Calculated properties

crystal	symmetry	case	functional	remark	maximum zone-center phonon frequency (no LO-TO splitting) [cm-1]
BaPt2Cd	R-3m	-	PET-OMat-S (machine-learned potential)	without LO-TO splitting	178
Ge$_2$Si	I4/mcm	-	SevenNet-l3i5 (machine-learned potential)	without LO-TO splitting	164
As$_2$Ga$_4$PSb	I-4	-2% uniaxial strain along [110]	PBEsol	without LO-TO splitting	342
GeSi$_6$Sn	Pmm2	at 3 GPa	PBEsol	without LO-TO splitting	497